DFT results

a bilayer of α-In2Se3-type In2S3 (fourfold side up) on α-In2Se3-type In2S3 (fourfold side down) midway between AbBcA BaCcB and AbBcA CbAaC stacking (layers pressed together at 2 GPa, registry given from bottom to top, anions as capital letters) was studied in DFT-LDA (remark: not checked against measurements; a layer's own planes slip at some shifts, so it may keep its form only by symmetry), where its energy (enthalpy) relative to AbBcA BaCcB stacking equals 45.61 meV per unit cell and its distance from the top atomic plane of the lower layer to the bottom atomic plane of the upper layer equals 2.658 Å.